First-principles data

| Compound | Space group | Functional | Remark | Phonon-limited electron mean free path at 300 K [nm] | Phonon contribution to the electrical resistivity at 300 K [μΩ·cm] |
|---|---|---|---|---|---|
| GdCo4B4 | P42/nmc | phonons alone in PBEsol, with the spins held in order, at 300 K | - | 2.2 | 70.59 |
| tetragonal Fe5 Ir1 Si2 | No. 115 | phonons alone in PBEsol, with the spins held in order, at 300 K | - | 14.7 | 15.48 |
| tetragonal Ge2 Mn2 Th1 | No. 139 | phonons alone in PBEsol, with the spins held in order, at 300 K | relaxed again to a volume 8% smaller than its try's | 3.9 | 68.22 |
| tetragonal Al4 Fe8 Y1 | No. 139 | phonons alone in PBEsol, with the spins held in order, at 300 K | - | 3.0 | 66.89 |
| cubic Co1 Fe2 Ga1 | No. 216 | phonons alone in PBEsol, with the spins held in order, at 300 K | - | 17.83 | 9.58 |
| Fe13Pt3 | Amm2 | phonons alone in PBEsol, with the spins held in order, at 300 K | - | 22.6 | 8.41 |
| orthorhombic Fe3 Pt13 | No. 38 | phonons alone in PBEsol, with the spins held in order, at 300 K | - | 6.4 | 28.18 |
| Mn6Co5Ge | Cmmm | phonons alone in PBEsol, with the spins held in order, at 300 K | - | 11.7 | 22.71 |
| Co5Ni7 | Cmmm | phonons alone in PBEsol, with the spins held in order, at 300 K | - | 70.4 | 2.00 |
| monoclinic Fe5 Pd7 | No. 12 | phonons alone in PBEsol, with the spins held in order, at 300 K | - | 58.5 | 3.41 |
| orthorhombic Fe1 Ga2 Pt5 | No. 65 | phonons alone in PBEsol, with the spins held in order, at 300 K | - | 5.9 | 59.28 |
| hexagonal Gd1 Si1 Zn1 | No. 187 | phonons alone in PBEsol, with the spins held in order, at 300 K | - | 6.2 | 31.76 |
| D019 Fe3Ga | No. 194 | phonons alone in PBEsol, with the spins held in order, at 300 K | - | 7.3 | 38.02 |
| monoclinic Fe6 Ge5 | No. 12 | phonons alone in PBEsol, with the spins held in order, at 300 K | - | 2.4 | 173.34 |
| ThCo2Ni3 | Cmmm | phonons alone in PBEsol, with the spins held in order, at 300 K | - | 7.0 | 26.71 |
| orthorhombic Co1 Mn2 Sn3 | No. 65 | phonons alone in PBEsol, with the spins held in order, at 300 K | relaxed again to a volume 10% smaller than its try's | 14.4 | 15.50 |
| CoPt4 | I4/mmm | phonons alone in PBEsol, with the spins held in order, at 300 K | - | 8.1 | 11.72 |
| tetragonal Au4 Mn1 | No. 87 | phonons alone in PBEsol, with the spins held in order, at 300 K | - | 32.7 | 4.14 |
| tetragonal Co4 Fe1 Ni4 | No. 139 | phonons alone in PBEsol, with the spins held in order, at 300 K | - | 64.3 | 2.25 |
| hexagonal B1 Fe4 Lu1 | No. 191 | phonons alone in PBEsol, with the spins held in order, at 300 K | - | 5.8 | 31.92 |
| Fe13Ge2 | P-1 | phonons alone in PBEsol, with the spins held in order, at 300 K | - | 7.1 | 25.48 |
| YHf2Co9 | R-3m | phonons alone in PBEsol, with the spins held in order, at 300 K | - | 5.4 | 63.28 |
| MnFe14Al | Cmmm | phonons alone in PBEsol, with the spins held in order, at 300 K | relaxed again to a volume 8% smaller than its try's | 4.0 | 33.95 |
| PuNi3-type ThFe3 | - | phonons alone in PBEsol, with the spins held in order, at 300 K | relaxed again to a volume 8% smaller than its try's | 4.3 | 72.08 |